H:Si(110) surface, neutral Sn atom on Si's site, slab area 1.25 nm² per cell by r2SCAN+rVV10 => change in the cell's outward dipole (with Sn in the top atomic layer, from the slab with Sn in the sixth atomic layer) 0.00 e Å, change in the cell's outward dipole (with Sn in the second atomic layer, from the slab with Sn in the sixth atomic layer) 0.02 e Å, change in the cell's outward dipole (with Sn in the third atomic layer, from the slab with Sn in the sixth atomic layer) 0.00 e Å, change in the cell's outward dipole (with Sn in the fourth atomic layer, from the slab with Sn in the sixth atomic layer) 0.00 e Å
the gas-phase ion-pair formation e⁻ + Ir(Me-amd)(C2H4) → Ir(C2H4)⁺ + Me-amd⁻ + e⁻, Me-amd: N,N'-dimethylacetamidinato by B2GP-PLYP-D3(BJ)//ωB97X-D3(BJ) (remark: not checked against measurements) => thermochemical threshold energy at 0 K 9.69 eV
[Hf(C2H5NO2)(OH)4(H2O)] = [Hf(C2H4NO2)(OH)4]⁻ + H2O + H⁺ in water, ligand, in any protonation state: glycinate by ωB97M-V/C-PCM//B3LYP-D4 with no outer waters and a literature proton hydration energy (remark: the same calculation in ωB97M-V/SMD missed its lab check) => pKa at 25 °C 2.8
WO2I adsorbed on W(110) by detailed balance with unit sticking on rev-vdW-DF2 (remark: this method missed its lab check on binding energies; some starts fell apart, so it may be short-lived) => log10 of the desorption rate constant in s⁻¹ (200 °C) -38.6, log10 of the desorption rate constant in s⁻¹ (300 °C) -28.6, log10 of the desorption rate constant in s⁻¹ (400 °C) -21.6
ZnTe [F-43m, #216], substitutional H impurity at the Te site by r2SCAN+rVV10 with HSE06 band edges (remark: such peaks were too low in GaN; this method missed its lab check on levels) => emission peak if radiative (hole capture at charge -2) 1.40 eV
amorphous Al2O3 with 7.2 OH per nm², reaction Ru(tmm)(CO)3 → Ru(tmm)(CO)2* + CO (Ru(tmm)(CO)3 = tricarbonyl(trimethylenemethane)ruthenium) at a full inhibitor layer of bis(dimethylamino)dimethylsilane (bound by SiMe2(NMe2)2 + H* → SiC4H12N* + C2H7N; 1.8 per nm²), 1.11 nm² cell by r2SCAN+rVV10 (remark: not checked against measurements; from a constrained structure, not a true saddle; one patch of a glass that a learned potential made; the slab has a lower form) => transition-state energy (relative to the separated reactants) 1.91 eV, activation barrier (from the adsorbed state) 2.46 eV, shift of the transition-state energy by the inhibitor (inhibited less uninhibited surface, each at its best site) 1.12 eV
wurtzite AlN with Y on 8.33% of the cation sites, stress-free, one quasi-random Al44Y4N48 cell by GGA-PBEsol (remark: the same calculation in HSE06 missed its lab check) => calculated band gap (counting any defect levels) 3.50 eV
bixbyite Y2O3, vacant Y site, charge 0, spin 1/2, on the Y site with 6 O at a mean 2.28 Å, about C2 symmetry, nucleus: Y with 6 O at 2.19 to 2.61 Å, 2.61 Å from the atom with the most spin, mean of 2 alike by HSE (remark: the isotropic part lacks core polarization) => principal ⁸⁹Y hyperfine value (smallest in size) 0.94 MHz, principal ⁸⁹Y hyperfine value (middle in size) 1.55 MHz, principal ⁸⁹Y hyperfine value (largest in size) 1.62 MHz
bare Cu(111) surface, H2 adsorbed on a full inhibitor layer of methanethiol (bound by MeSH → CH3S* + ½ H2; 6.1 per nm²), simulation cell cross-section 1.48 nm² by transition-state theory on optB88-vdW//r2SCAN+rVV10 (remark: r2SCAN+rVV10 missed its lab check on layers' densities and losses) => log10 of the rate constant of molecular desorption in s⁻¹ (150 °C) 12.9, log10 of the rate constant of molecular desorption in s⁻¹ (250 °C) 12.9, log10 of the rate constant of molecular desorption in s⁻¹ (350 °C) 12.9, log10 of the rate constant of molecular desorption in s⁻¹ (450 °C) 12.8
dissociation of gaseous HONO⁻ into NO⁻ and OH, parent molecule: nitrous acid by ωB97M-V//ωB97X-D3(BJ) (remark: not checked against measurements) => dissociation energy at 0 K 2.29 eV
Mo(110)-(2×1) with 0.5 ML of O in threefold hollow sites, surface Mo atom (bonded to O and 10 Mo, and to C of the adsorbate; 1.1 Å below the adsorbate-free surface's top heavy atom; one of 2 alike) beside reacted AlMe2(OiPr) (split into C4H10AlO (on Mo and O) and CH3 (on Mo)), surface coverage 0.89 nm⁻² by r2SCAN ΔSCF on r2SCAN+rVV10 geometries (remark: its lab check passed, but had no case like this; other products may be lower) => core-level Mo 3d5/2 binding energy (from the Fermi level, calibrated to one measured line) 227.99 eV, core-level Mo 3d5/2 binding-energy shift (relative to the substrate's own line) 0.09 eV, initial-state part of the Mo 3d5/2 shift (relative to the substrate's own line) 0.29 eV, final-state (screening) part of the Mo 3d5/2 shift (relative to the substrate's own line) -0.20 eV
YSi [Cmcm, #63], Si-on-Y antisite, lowest-energy configuration found by r2SCAN + dilute-defect thermodynamics with r2SCAN vibrations (remark: not checked against measurements; uses lower magnetic states in which it wasn't relaxed) => log10 of the equilibrium concentration per lattice site at 400 °C (stoichiometric crystal) -18.8, log10 of the equilibrium concentration per lattice site at 400 °C (0.2 at.% excess Si) -2.9, log10 of the equilibrium concentration per lattice site at 400 °C (0.2 at.% excess Y) -43.9
clean Ge(100) p(2×2) with asymmetric dimers, etch step Cl2(g) → 2 Cl (each on 1 Ge) (Cl2 breaking its Cl-Cl bond), 1.28 nm^2 surface supercell by r2SCAN+rVV10 (remark: not checked against measurements) => reaction energy (from the separated reactants to the product) -4.35 eV
gas-phase reaction [BCl2(NEt2)]2 → 2 BCl2(NEt2) by CCSD(T)//PBE0-D3(BJ) (remark: not checked against measurements) => dissociation enthalpy at 298 K 48.4 kJ/mol
HfSi [Pnma, #62], (210)-oriented surface, outer planes as cut: Si2/Hf2/Hf2/Si2 at depths of 0.0/0.2/0.7/0.8 Å, axes: 6.9 × 3.8 × 5.2 Å by optB88-vdW//rev-vdW-DF2 (remark: not checked against measurements) => surface energy 1.62 J/m2
adsorbed CH3C(CH2)C(CH2)CH2 on Al-terminated RuAl(100) by rev-vdW-DF2 (remark: this method missed its lab check) => formation energy (against CH4(g) and H2(g)) 4.30 eV
ZnO (P63mc) with Mo on 2.08% of the Zn sites (8.8×10²⁰ cm⁻³), periodic array of neutral dopants, at the undoped r2SCAN lattice, no spin-orbit coupling by LAK on r2SCAN geometries (remark: not checked against measurements) => shift of the valence band edge on doping (aligned at the host's cores) -0.014 eV, spectral weight kept by the valence band edge 84 %, share of the valence band edge on Mo 0.2 %, spin splitting of the valence band edge (minority minus majority) 0.003 eV, shift of the conduction band edge on doping (aligned at the host's cores) -0.027 eV, spectral weight kept by the conduction band edge 98 %
In substituting for Ta in amorphous Ta4N5, averaged over the different sites by PBEsol on r2SCAN geometries (remark: not checked against measurements; a learned potential made the glass; only 1 site gave a value; sites were chosen for an easy hop of the host's atom) => barrier to hop into a neighbouring Ta vacancy 0.95 eV, activation energy of the vacancy hop relative to Ta's own (barrier difference less binding) 0.11 eV
4H-SiC(0001), with one H on each top Si atom, surface C atom (bonded to 3 Si, and to O of the adsorbate; 0.5 Å below the adsorbate-free surface's top heavy atom) beside adsorbed atomic O, coverage 1.02 per nm² by HSE06 ΔSCF on r2SCAN+rVV10 geometries (remark: at best metastable, as a reacted form is lower; a bond of the surface opens) => core-level C 1s binding energy (from the vacuum level of the adsorbate-free surface, calibrated to one measured line) 289.48 eV, core-level C 1s binding-energy shift (relative to the substrate's own line) 1.44 eV
the midpoint of the slip by 1/2[1-11] on (110) in a random bcc W0.25Mo0.75 alloy, without segregation by RPBE on r2SCAN geometries (remark: not checked against measurements) => generalized stacking fault energy 1465 mJ/m²
TiI2 adsorbed on C54-TiSi2(111) with Si termination by rev-vdW-DF2 (remark: this method missed its lab check) => formation energy (against Ti(s), HI(g) and H2(g)) -3.90 eV
the reaction Ir(MeCp)(chd)* → Ir(MeCp)* + chd* on Ir(211), chd: 1,3-cyclohexadiene by rev-vdW-DF2 (remark: this method missed its lab check; DFT didn't follow the whole path; an earlier saddle may be higher) => activation barrier from the adsorbed reactant 0.53 eV, energy of the transition state relative to the gas-phase reactant -4.37 eV
reaction in which H2SO5 oxidises the Ge–Ge bond of the germanium model fragment GeH2(GeH3)-GeH3 in an aqueous medium, concerted oxidation pathway, 3 extra explicit waters, 1 mol L⁻¹ pre-associated etchant by ωB97M-V/C-PCM//B3LYP-D4 (remark: this method missed its lab check; probably too high, as this functional overestimates saddles with a long O-O bond) => Gibbs energy of the transition state relative to the separated reactants (2 Ge-O bonds form, Ge-Ge breaks and O-O breaks, 25 °C) 163.7 kJ/mol
SiO2/PdSi(010) interface with a thin melt-quenched SiO2 layer on MnP-type PdSi, layer atom density 39 per nm², sample mean (N = 2), simulation cell area 137 Å² by r²SCAN (remark: not checked against measurements; a learned potential made the layer) => fraction of reflected electrons that keep their in-plane wavevector 0.39, fraction of electrons reflected into another band 0.61